Calculated properties

With RPBE on rescaled r2SCAN geometries, we obtain for O migration by the interstitial mechanism in TiSi2 [Cmcm] (remark: not checked against measurements; reaching this path from the most stable site may cost more) a diffusion barrier in the (010) plane without zero-point correction of 0.64 eV and a diffusion barrier in the (010) plane with r2SCAN zero-point correction of 0.61 eV.